Simulation summary

Task: estimate the DFT (LDA) result for BaAgCl6 (R-3m) (remark: doubtful: it includes the strain energy of another functional's geometry).
Answer: ΔEf -1.25 eV per atom

Task: estimate the r2SCAN+D3(BJ) result for Na₂LiN₉ (#12).
Answer: ΔEf -0.17 eV per atom

Task: estimate the DFT-r2SCAN result for Cs₂BaSrCl₆ (#83).
Answer: ΔEf -2.63 eV per atom

Q: What does rVV10 give for CaS2O6 (R3)?
A: The ΔEf is -1.79 eV per atom.